Si(111) terminated with one H per outermost Si atom, etch step (*Si)SiHF2 + HF(g) → *SiH + SiHF3(g) (HF breaking the last Si-Si back bond), 1.15 nm² cell; HSE06-D3(BJ)//r2SCAN+rVV10 (remark: not checked against measurements); adsorption energy before reaction (negative if bound): -0.25 eV; ΔE_r from isolated reactants to desorbed products: -1.17 eV; ΔE from separated reactants to adsorbed products, prior to desorption: -1.36 eV; E_des of the gaseous product: 0.19 eV